| Crystal | Functional | Result |
|---|---|---|
| LiZnP (110) [F$\bar{4}$3m] grown on Ca$_{3}$AsN (100) [Pnma] | r2SCAN+rVV10 | work of separation 1.23 J/m²; shortest distance across 1.99 Å; interface dipole 1.92 eV |
| tetragonal zirconia-structured ZrO$_{2}$ (101)/RuAl (110) interface | r2SCAN+rVV10 with HSE06 band edges | electron barrier 1.81 eV |
| Zn (0001) [P6$_{3}$/mmc] grown on InSb (110) [F$\bar{4}$3m] | r2SCAN+rVV10 | shortest distance across 2.74 Å; interface dipole -0.00784 eV |
| SrZr$_{0.25}$Sn$_{0.75}$O$_{3}$/SrHfO$_{3}$ heterojunction, coherently strained to (001)-oriented Ba$_{0.5}$Ca$_{0.5}$Hf$_{0.75}$Ge$_{0.25}$O$_{3}$ | a dielectric-dependent hybrid+SOC | hole barrier from the first layer into the second -0.179 eV; calculated first layer's gap 5.49 eV; calculated second layer's gap 6.32 eV |